Computed values

Crystal & Case & Method & Remark & ΔE of ligand uptake [eV] \\
\hline
F-covered monoclinic HfO$_2$($\bar{1}$11), 18.3 F atoms/nm² & reaction Hf(THF)* + THF(g) → Hf(THF)2* at a top Hf atom (originally bonded to 6 F; already out on the surface, 6.3 Å from its lattice site), for a reconstructed variant of the surface, lateral cell area 1.31 nm² & HSE06-D3(BJ)//r2SCAN+rVV10 & not checked against measurements; a state may be metastable; the surface has many rebuilt forms, and lower ones may exist; the surface is metastable, as it has a lower form & -1.56 \\